{"compound": "Ca2Os2O7", "space_group": "C2", "method": "r²SCAN", "largest magnetic moment from the spin density integrated over an atomic sphere [μ_B]": 1.22, "energy change from the most favourable altermagnetic order to the most favourable competing order [meV per magnetic atom]": -18}
{"compound": "Ca2Ga3Sn", "space_group": "Cm", "method": "r²SCAN", "average Bader volume of Ca [Å³]": 14.9, "average Bader volume of Ga [Å³]": 24.9, "average Bader volume of Sn [Å³]": 32.9}
{"compound": "C10H14", "space_group": "P2_1/c", "method": "r²SCAN+rVV10", "C 2p PDOS per atom integrated over occupied states": 3.2, "C 2p-band center vs. VBM (occupied states) [eV]": -4.97, "H 1s PDOS per atom integrated over occupied states": 0.7, "H 1s-band center vs. VBM (occupied states) [eV]": -4.98}
{"compound": "TlMnInCl4", "space_group": "P2_1/m", "method": "r²SCAN+U+rVV10 shifted to the HSE06 gap", "long-wavelength limit of the optical refractive index n∞": 1.99, "ε∞": 3.97, "refractive index n (λ = 589 nm)": 2.06, "Δn(λ → ∞)": 0.074, "optical birefringence at 589 nm": 0.083, "reciprocal dispersive power": 19}